Calculated properties

When the potassium lutetium fluoride KLuF4 (P2_1/m, no. 11) is calculated with DD-r²SCANH with spin-orbit coupling, the calculated bandgap energy is 12.51 eV.
We ran r²SCAN+rVV10 on NaOH·2H2O (P4mm, no. 99) and found that its calculated bandgap energy is 4.69 eV.
We ran PBE on MgZnSi2O6 (C2/c, no. 15) and found that its calculated bandgap energy is 4.02 eV.
We ran HSE06 on the bismuth copper bromide Bi2CuBr3 (C2/m, no. 12) and found that its calculated bandgap energy is 1.21 eV.
When the lithium silver indium selenide LiAgIn2Se4 (I-4, no. 82) is calculated with DD-RSH-CAM with spin-orbit coupling, the calculated bandgap energy is 2.23 eV.
When Li6NbPS8 (F-43m, no. 216) is calculated with r2SCAN, the calculated bandgap energy is 3.22 eV.
When 3R-Ta2CS2 (R-3m) is calculated with r²SCAN+rVV10, the calculated bandgap energy is 0.00 eV.
When the barium nickel antimonide BaNi2Sb2 (C2/m, no. 12) is calculated with r²SCAN+rVV10, the calculated bandgap energy is 0.00 eV.